Within HSE06-D3(BJ)//r2SCAN+rVV10, the etch step HCl(g) → Cl (held as an anion, near the surface but with no covalent bond to it) + H (on 1 OH), with the surface's O-H formed, and O-H parted (HCl splitting its H-Cl bond, starting over Al and O) on amorphous Al2O3 with 7.2 OH per nm² (1.11 nm² cell) (remark: not checked against measurements; one patch of a glass that a learned potential made; the surface is metastable, as it has a lower form) is found to have an energy of adsorption before the reaction step (negative if bound) of -0.53 eV and an E(product) − E(separated reactants) of -1.35 eV.

Within rev-vdW-DF2//r2SCAN+rVV10, the etch step (*Ge)GeH2Cl + HF(g) → *GeH + GeH2ClF(g) (HF breaking the last Ge-Ge back bond) on slab of Ge(111) whose top-layer atoms are each capped with one H (1.25 nm² cell) (remark: not checked against measurements) is found to have an energy change on adsorption of the intact reactant (negative if bound) of -0.29 eV, a ΔE_rxn with reactants and products at infinite separation of 0.15 eV, a ΔE_rxn from isolated reactants to adsorbed products (before desorption) of -0.02 eV and a desorption energy E_des of the volatile product of 0.17 eV.

The etch step (*Si)3SiI + I(g) → (*Si)2SiI2 + *Si• (I• breaking the Si-Si back bond) on Si(111) whose top-layer Si atoms each carry one H (1.15 nm² cell) was studied in r2SCAN+rVV10 (remark: not checked against measurements; without the halogen atom's spin-orbit coupling), where its energy of adsorption before the reaction step (negative if bound) equals -0.48 eV.

The etch step (*O)2SiF2 + CF3(g) → (*O)SiF2• + *OCF3 (CF3• breaking the Si-O back bond, from the O side; once the site has reacted with 1 HF) on amorphous SiO2 with 4.1 F per nm² (at a site where one Si atom starts bonded to F at 1.56, F at 1.57, O at 1.60, O at 1.60 Å, 1.45 nm² cell) was studied in r2SCAN+rVV10 (remark: not checked against measurements; a structure isn't fully relaxed; one patch of a glass that a learned potential made; one site of one small amorphous model; the surface is metastable, as it has a lower form), where its energy of adsorption before the reaction step (negative if bound) equals -0.35 eV and its E(product) − E(separated reactants) equals 0.97 eV.

The etch step (*N)Si(OH)3 + H2O(g) → *NH + Si(OH)4(g) (H2O breaking the last Si-N back bond; once the site has reacted with 2 H2O; the site also has a dative bond to *NH2) on (10-10) face of beta-Si3N4 carrying 4.5 NH2 and 4.5 NH groups per square nanometer (1.32 nm² cell) was studied in RPBE//r2SCAN+rVV10 (remark: not checked against measurements), where its energy change on adsorption of the intact reactant (negative if bound) equals -0.31 eV, its ΔE_rxn with reactants and products at infinite separation equals -1.07 eV, its ΔE_rxn from isolated reactants to adsorbed products (before desorption) equals -1.42 eV and its desorption energy E_des of the volatile product equals 0.35 eV.

Within HSE06-D3(BJ)//r2SCAN+rVV10 with a ωB97M-V cluster correction, the etch step (*GeH)(*Si)2Si(OH) + HF(g) → (*GeH)(*Si)2SiF + H2O(g) (HF replacing OH) on Si0.5Ge0.5(100) surface with OH on the Si atom and H on the Ge atom of every dimer, on alternating sides of the dimer row (at the Si that starts bonded to O at 1.66, Si at 2.35, Si at 2.36 and Ge at 2.47 Å, whose 1.66 Å bond breaks, 1.22 nm² cell) (remark: not checked against measurements; one random arrangement of the alloy) is found to have an energy change on adsorption of the intact reactant (negative if bound) of -0.63 eV, a ΔE_rxn with reactants and products at infinite separation of -0.39 eV, a ΔE_rxn from isolated reactants to adsorbed products (before desorption) of -0.82 eV and a desorption energy E_des of the volatile product of 0.44 eV.